Calculations on Cs10Cu9Br6Cl14 [#44] with DFT-r2SCAN yield a volume of 31 Å³/atom.
Calculations on MnCr4VS8 [#10] with DFT-HSE06 yield a volume of 17 Å³/atom.
With r2SCAN+rVV10, we obtain for CaCrCl6 [#146] a volume of 25 Å³/atom.
Calculations on Ti5Si2C3 [#166] with DFT-r2SCAN yield a volume of 12 Å³/atom.